rev-vdW-DF2 gives the surface reaction Si3H8* + F* ⟶ SiH3SiH2SiH2* + HF* over Si-terminated NbSi2(10-12) with 16.3 nm⁻² of preadsorbed F (1.53 nm² surface supercell) (remark: the layer has a lower arrangement that the search missed; the surface itself rearranges; the layer rearranges into a lower form than its reference; may include a further rebuilding of the surface) a Si-H distance in the transition state (breaking bond) of 1.96 Å, a H-F distance in the transition state (forming bond) of 1.15 Å, a magnitude of the transition state's imaginary frequency (rigid slab) of 468 cm-1, a net Bader charge on the adsorbate in the transition state of -0.05 e and a zero-point correction to the forward barrier of -0.07 eV.
G0W0@ωB97X-D3(BJ)//ωB97X-D3(BJ) predicts that gaseous O2CH (name: the neutral radical of the formato ligand) (remark: not checked against measurements) has a binding energy of occupied level 13 (counted from the highest, with levels of like energy grouped) of 33.2 eV, a binding energy of occupied level 14 (counted from the highest, with levels of like energy grouped) of 34.4 eV and a binding energy of occupied level 15 (counted from the highest, with levels of like energy grouped) of 35.4 eV.
PBE0-D3(BJ) on r2SCAN+rVV10 geometries gives one NH3 molecule in a-Si:H supercell of composition H12Si108 (hydrogen atomic fraction 10%) (at one cell's bottleneck, in a ring of 16 Si atoms, centred 0.81 Å from the nearest atom of the undisturbed glass, closest contact H to H 1.64 Å) (remark: not checked against measurements; a learned potential made the glass; for the intact gas, which may also react with the glass) a barrier to permeation (highest point of the easiest path through the glass, relative to the free gas) of 0.93 eV and a barrier to diffusion (highest point of the easiest path through the glass, relative to the lowest site) of 2.39 eV.
HISS gives an extra germanium atom in an interstitial position near the boundary between HfO2/SiO2 and the (001) face of Si0.75Ge0.25 strained to match silicon (7.0 Å into the Si0.75Ge0.25 from interface 4, the lower (001) face of Si0.75Ge0.25 against SiO2, bonded to 2 Ge + 4 Si at charge +2, bonded to 3 Si at charge -2) (remark: one site in one model; one charge is only metastable; not converged with the cell's size; the same calculation in HSE06 missed its lab check) a transition level above valence band of Si0.75Ge0.25 (-1/-2) of 1.43 eV.
HSE06 on r2SCAN geometries predicts that an O atom (bonded to 1 In and 2 Ga; 2.57 Å from the defect) at interstitial H (charge -1; as H on metal; nearest metals Zn at 1.6 Å, Ga at 1.9 Å, Ga at 3.0 Å, Ga at 3.1 Å and Ga at 3.2 Å) in amorphous In-Ga-Zn-O (In:Ga:Zn = 1:2:1) (remark: such values missed their lab check; a learned potential made the glass; usually not the lowest form at this charge) has a quadrupole coupling C_Q of ¹⁷O of 6.64 MHz.
HSE06-D3//r2SCAN+rVV10 gives SiI4 adsorbed on bare monoclinic HfO2(-111) (coverage 0.76 per nm², intact) (remark: not checked against measurements; at best metastable, as a reacted form is lower in r2SCAN+rVV10) an adsorption energy (negative if bound) of -1.49 eV.
RPBE at r2SCAN's lattice predicts that As on N's site next to B on Ga's site in wurtzite GaN (P63mc) (charge 0, Cs symmetry, local vibrational mode: the 2nd highest of 5) (remark: may lie within the host's longitudinal optical band) has a harmonic wavenumber of 770 cm-1.
r2SCAN+rVV10 predicts that the reaction HCl(g) → Cl(surface) + 1/2 H2(g) on originally adsorbate-free diamond(100) with rows of non-buckled dimers in 2×1 order, with 11.9 Cl nm⁻² added by adsorption (surface unit cell of 1.01 nm²) (remark: this method missed its lab check on metals; r2SCAN+rVV10's magnetism here may be an artefact) has a mean reaction energy (from zero up to this coverage) of -0.52 eV.